DFT results

Formula & Space group & Theory & Result \\
\hline
Y5Ru2Sn & I4/mcm & DFT (r2SCAN) & elastic constant C$_{11}$ 104 GPa; elastic constant C$_{12}$ 60.3 GPa; elastic constant C$_{13}$ 52.3 GPa; elastic constant C$_{33}$ 65.5 GPa; elastic constant C$_{44}$ 30.0 GPa; elastic constant C$_{66}$ 28.7 GPa \\
PTe$_{5}$Ti$_{4}$ & C2/m & DFT (r2SCAN) & elastic constant C$_{46}$ -3.5 GPa \\
Al$_{2}$C$_{3}$Th$_{2}$ & Pnnm & DFT (r2SCAN) & elastic constant C$_{44}$ 128 GPa; elastic constant C$_{55}$ 105 GPa; elastic constant C$_{66}$ 106 GPa \\
AlAu$_{2}$Mn & P4/mmm & DFT (r2SCAN) & elastic constant C$_{11}$ 206 GPa; elastic constant C$_{12}$ 67.1 GPa; elastic constant C$_{13}$ 124 GPa; elastic constant C$_{33}$ 157 GPa; elastic constant C$_{44}$ 68.2 GPa; elastic constant C$_{66}$ 20.6 GPa \\
Ni$_{2}$PdSb$_{6}$ & P$\bar{3}$1m & DFT (r2SCAN) & elastic constant C$_{11}$ 162 GPa; elastic constant C$_{12}$ 54.8 GPa; elastic constant C$_{13}$ 68.0 GPa; elastic constant C$_{33}$ 127 GPa; elastic constant C$_{44}$ 71.6 GPa; elastic constant C$_{15}$ 9.3 GPa \\
NbTa$_{4}$W$_{3}$ & Pmmm & DFT (r2SCAN) & elastic constant C$_{44}$ 76.4 GPa; elastic constant C$_{55}$ 57.6 GPa; elastic constant C$_{66}$ 52.5 GPa \\
C$_{7}$H$_{5}$NdO$_{7}$S & P$\bar{1}$ & r2SCAN+rVV10 & elastic constant C$_{24}$ 2.8 GPa; elastic constant C$_{25}$ 4.6 GPa; elastic constant C$_{26}$ 3.9 GPa; elastic constant C$_{34}$ 13.8 GPa; elastic constant C$_{35}$ 12.2 GPa; elastic constant C$_{36}$ 4.4 GPa \\
potassium tetraborate (K$_{2}$B$_{4}$O$_{7}$) & P$\bar{1}$ & DFT (r2SCAN) & elastic constant C$_{24}$ 3.4 GPa; elastic constant C$_{25}$ 7.2 GPa; elastic constant C$_{26}$ -0.7 GPa; elastic constant C$_{34}$ -13.2 GPa; elastic constant C$_{35}$ -10.4 GPa; elastic constant C$_{36}$ 4.0 GPa \\
Hf3Cu4Ga2 & P-62m & DFT (r2SCAN) & elastic constant C$_{11}$ 224 GPa; elastic constant C$_{12}$ 77.3 GPa; elastic constant C$_{13}$ 134 GPa; elastic constant C$_{33}$ 179 GPa; elastic constant C$_{44}$ 104 GPa \\
C$_{22}$H$_{18}$O$_{8}$Zn & C2 & r2SCAN+rVV10 & elastic constant C$_{11}$ 35.2 GPa; elastic constant C$_{12}$ 9.2 GPa; elastic constant C$_{13}$ 6.1 GPa; elastic constant C$_{22}$ 17.2 GPa; elastic constant C$_{23}$ 11.3 GPa; elastic constant C$_{33}$ 13.9 GPa \\
sodium scandium diphosphate (NaScP$_{2}$O$_{7}$) & P2$_{1}$/c & DFT (r2SCAN) & elastic constant C$_{46}$ -10.9 GPa \\
Ag$_{4}$F$_{7}$In & P$\bar{1}$ & DFT (r2SCAN) & elastic constant C$_{11}$ 145 GPa; elastic constant C$_{12}$ 34.8 GPa; elastic constant C$_{13}$ 58.9 GPa; elastic constant C$_{22}$ 46.7 GPa; elastic constant C$_{23}$ 30.2 GPa; elastic constant C$_{33}$ 83.2 GPa \\
Na2Mn(NH2)4 & P21/c & DFT (r2SCAN) & elastic constant C$_{44}$ 12.1 GPa; elastic constant C$_{55}$ 10.6 GPa; elastic constant C$_{66}$ 11.6 GPa; elastic constant C$_{15}$ 0.4 GPa; elastic constant C$_{25}$ 1.8 GPa; elastic constant C$_{35}$ -1.3 GPa \\
Na$_{2}$Co(SO$_{4}$)$_{2}$·4H$_{2}$O & P2$_{1}$/c & r2SCAN+U & elastic constant C$_{44}$ 22.0 GPa; elastic constant C$_{55}$ 20.7 GPa; elastic constant C$_{66}$ 28.4 GPa; elastic constant C$_{15}$ -1.4 GPa; elastic constant C$_{25}$ -1.0 GPa; elastic constant C$_{35}$ 2.1 GPa \\
In$_{2}$S$_{4}$Sn & Cmcm & DFT (r2SCAN) & elastic constant C$_{44}$ 18.9 GPa; elastic constant C$_{55}$ 33.3 GPa; elastic constant C$_{66}$ 34.8 GPa \\
Ba2Ru3B5 & C2 & DFT (r2SCAN) & elastic constant C$_{11}$ 239 GPa; elastic constant C$_{12}$ 65.9 GPa; elastic constant C$_{13}$ 78.3 GPa; elastic constant C$_{22}$ 285 GPa; elastic constant C$_{23}$ 112 GPa; elastic constant C$_{33}$ 272 GPa \\
AsCaGaIr$_{2}$ & P4/nmm & DFT (r2SCAN) & elastic constant C$_{11}$ 202 GPa; elastic constant C$_{12}$ 116 GPa; elastic constant C$_{13}$ 119 GPa; elastic constant C$_{33}$ 230 GPa; elastic constant C$_{44}$ 50.3 GPa; elastic constant C$_{66}$ 72.9 GPa \\
Bi$_{3}$S$_{4}$ & C2/m & r2SCAN+rVV10 & elastic constant C$_{46}$ -0.5 GPa \\
CdZnTeSe & I212121 & r2SCAN+rVV10 & elastic constant C$_{44}$ 26.6 GPa; elastic constant C$_{55}$ 26.9 GPa; elastic constant C$_{66}$ 27.6 GPa \\
PbEr2S4 & Pnma & DFT (r2SCAN) & elastic constant C$_{44}$ 40.2 GPa; elastic constant C$_{55}$ 21.9 GPa; elastic constant C$_{66}$ 20.3 GPa \\
CoSiZr & Pnma & DFT (r2SCAN) & elastic constant C$_{11}$ 303 GPa; elastic constant C$_{12}$ 82.5 GPa; elastic constant C$_{13}$ 117 GPa; elastic constant C$_{22}$ 241 GPa; elastic constant C$_{23}$ 144 GPa; elastic constant C$_{33}$ 265 GPa \\
Al$_{2}$Te$_{5}$ & C2/m & r2SCAN+rVV10 & elastic constant C$_{11}$ 24.9 GPa; elastic constant C$_{12}$ 9.4 GPa; elastic constant C$_{13}$ 9.8 GPa; elastic constant C$_{22}$ 71.1 GPa; elastic constant C$_{23}$ 14.6 GPa; elastic constant C$_{33}$ 33.0 GPa \\
KCr3S5 & C2/m & DFT (r2SCAN) & elastic constant C$_{46}$ -1.8 GPa \\
ZnV2O4 & Cm & r2SCAN+U & elastic constant C$_{46}$ 17.6 GPa \\
AlGa$_{6}$La & P4/mmm & DFT (r2SCAN) & elastic constant C$_{11}$ 91.6 GPa; elastic constant C$_{12}$ 76.2 GPa; elastic constant C$_{13}$ 37.9 GPa; elastic constant C$_{33}$ 155 GPa; elastic constant C$_{44}$ 51.7 GPa; elastic constant C$_{66}$ 3.2 GPa \\
YAuBi2 & P4/nmm & r2SCAN+rVV10 & elastic constant C$_{11}$ 100 GPa; elastic constant C$_{12}$ 53.4 GPa; elastic constant C$_{13}$ 63.1 GPa; elastic constant C$_{33}$ 94.0 GPa; elastic constant C$_{44}$ 23.0 GPa; elastic constant C$_{66}$ 27.5 GPa \\
Tl2HfSe3 & P21/m & r2SCAN+rVV10 & elastic constant C$_{46}$ -10.4 GPa \\
CuInSSe & Cc & DFT (r2SCAN) & elastic constant C$_{46}$ -0.6 GPa \\
C$_{2}$NS$_{3}$Zr$_{6}$ & C2/m & DFT (r2SCAN) & elastic constant C$_{44}$ 110 GPa; elastic constant C$_{55}$ 109 GPa; elastic constant C$_{66}$ 91.4 GPa; elastic constant C$_{15}$ -28.9 GPa; elastic constant C$_{25}$ 29.3 GPa; elastic constant C$_{35}$ 0.7 GPa \\
CuSn$_{6}$Ti$_{10}$ & P$\bar{3}$1m & DFT (r2SCAN) & elastic constant C$_{11}$ 196 GPa; elastic constant C$_{12}$ 98.3 GPa; elastic constant C$_{13}$ 53.3 GPa; elastic constant C$_{33}$ 206 GPa; elastic constant C$_{44}$ 46.3 GPa; elastic constant C$_{15}$ 27.8 GPa \\
YPtCuGe2 & I-4m2 & DFT (r2SCAN) & elastic constant C$_{11}$ 184 GPa; elastic constant C$_{12}$ 68.7 GPa; elastic constant C$_{13}$ 109 GPa; elastic constant C$_{33}$ 205 GPa; elastic constant C$_{44}$ 50.9 GPa; elastic constant C$_{66}$ 33.1 GPa \\
La$_{10}$N$_{3}$Si$_{8}$ & P$\bar{6}$2m & DFT (r2SCAN) & elastic constant C$_{11}$ 116 GPa; elastic constant C$_{12}$ 29.3 GPa; elastic constant C$_{13}$ 52.0 GPa; elastic constant C$_{33}$ 142 GPa; elastic constant C$_{44}$ 53.9 GPa \\